Simulation summary

At the r²SCAN level, the (100) surface of orthorhombic Sc7HfV7O28(CO4) (No. 42) shows a surface energy γ of 2.18 J m-2.
According to r²SCAN, the (112) surface of tetragonal Li2TiN2 (No. 142) has a surface energy γ of 0.93 J m-2.
At the r²SCAN level, the (001) surface of tetragonal ScPd7 (No. 139) shows a surface energy γ of 1.66 J m-2.
At the r²SCAN level, the (311) surface of cubic AcAl2 (No. 227) shows a surface energy γ of 0.97 J m-2.
According to r2SCAN+rVV10, the (114) surface of tetragonal KGaSe2 (No. 119) has a surface energy γ of 0.38 J m-2.
At the r2SCAN+rVV10 level, the (021) surface of monoclinic Ag2TiTe3 (No. 12) shows a surface energy γ of 0.21 J m-2.
According to r²SCAN, the (10-14) surface of rhombohedral SrSn2Bi (No. 166) has a surface energy γ of 0.36 J m-2.
According to r2SCAN+rVV10, the (100) surface of orthorhombic Tl3NbS4 (No. 62) has a surface energy γ of 0.33 J m-2.
At the r²SCAN level, the (100) surface of cubic Sc3Al5O12 (No. 230) shows a surface energy γ of 1.82 J m-2.
At the r²SCAN level, the (100) surface of orthorhombic Sc3RuC4 (No. 71) shows a surface energy γ of 2.26 J m-2.
At the r²SCAN level, the (110) surface of Y3RuO7 (C2221) (remark: may be polar) shows a surface energy γ of 1.28 J m-2.
According to r²SCAN, the (100) surface of cubic Ag3Ga2(AsO4)3 (No. 230) has a surface energy γ of 0.86 J m-2.
According to r²SCAN, the (0001) surface of Hf4Ir2Pd2Sn2SbAs (R3m) has a surface energy γ of 1.74 J m-2.
According to r²SCAN, the (511) surface of monoclinic SrNd2Ga2O7 (No. 9) has a surface energy γ of 1.35 J m-2.
According to r2SCAN+rVV10, the (011) surface of orthorhombic Ag2GeTeS2 (No. 44) (remark: may be polar) has a surface energy γ of 0.57 J m-2.
According to r²SCAN, the (101) surface of Hg5Ga2Se8 (P-4) has a surface energy γ of 0.33 J m-2.
At the r²SCAN level, the (112) surface of orthorhombic KSCN shows a surface energy γ of 0.15 J m-2.
At the r²SCAN level, the (11-21) surface of ErMgAu (P-62m) shows a surface energy γ of 1.12 J m-2.
According to PBEsol, the (40-1) surface of monoclinic V3O (No. 12) has a surface energy γ of 2.60 J m-2.
At the r²SCAN level, the (311) surface of Ti3Si (Pm-3m) shows a surface energy γ of 2.09 J m-2.
At the r²SCAN level, the (010) surface of triclinic ScSeS (No. 2) shows a surface energy γ of 0.31 J m-2.
According to r2SCAN+rVV10, the (100) surface of tetragonal Ti2Pt2PbSn (No. 115) (remark: may be polar) has a surface energy γ of 1.92 J m-2.
At the r²SCAN level, the (210) surface of orthorhombic Cs2Cu2ThS4 (No. 58) shows a surface energy γ of 0.24 J m-2.
According to r²SCAN, the (111) surface of cubic Hf3WOs2N (No. 227) has a surface energy γ of 2.74 J m-2.
At the r²SCAN level, the (102) surface of tetragonal Ba2Fe2O5 (No. 123) shows a surface energy γ of 0.64 J m-2.
At the r²SCAN level, the (212) surface of triclinic Li6Nb2O7 (No. 2) shows a surface energy γ of 0.86 J m-2.
At the r²SCAN level, the (11-26) surface of rhombohedral Ca2BiSbO6 (No. 146) shows a surface energy γ of 1.05 J m-2.
According to r²SCAN, the (10-11) surface of rhombohedral TlMg13Te7Se7 (No. 146) (remark: may be polar) has a surface energy γ of 0.44 J m-2.
At the r2SCAN+rVV10 level, the (0001) surface of TaTeSe (P-3m1) shows a surface energy γ of 0.17 J m-2.
At the r²SCAN level, the (312) surface of orthorhombic Y3Ni2RhAs3 (No. 63) (non-spin-polarized) shows a surface energy γ of 1.23 J m-2.
According to r²SCAN, the (103) surface of tetragonal SmFe2Si2 (No. 139) (non-spin-polarized) has a surface energy γ of 1.88 J m-2.
At the r²SCAN level, the (301) surface of orthorhombic GdAlO3 (No. 62) (remark: perhaps lowered by a distortion) shows a surface energy γ of 0.94 J m-2.